Calculated properties

[B3LYP] AuO2F6 (P-1), at 2 GPa: largest local magnetic moment (spin contribution) = 0.325 μ_B
[DFT (LDA)] AgMn2InTe4 (I-42m), +0.75% biaxial strain in the (001) plane: largest local magnetic moment (spin contribution) = 4.599 μ_B